Computed values

Calculations on Na2CrSe2 in Immm, #71 (double counting: following, kelvin: 600) with PBEsol+DMFT at 600 K, paramagnetic yield a gap of the paramagnet by DMFT of 1.2 eV, a paramagnet's largest lasting local moment along one axis by DMFT of 4.1 μB and a largest instantaneous local moment along one axis by DMFT of 4.16 μB. With r2SCAN, we obtain for Cs2KMg3P3 in P-62m, #189 a density of 2.79 g/cm³, an energy above competing phases of 178 meV/atom and a cohesive energy of 2.56 eV/atom. Calculations on Sc2WNi2C5 in I4/mmm with r2SCAN yield a density of 7.50 g/cm³, an energy above competing phases of 86 meV/atom, a cohesive energy of 6.60 eV/atom and a states at Fermi level of 0.34 per eV per atom. With PBE, we obtain for V3NiN in Cmcm, #63 a net moment of 0.00 μB/atom.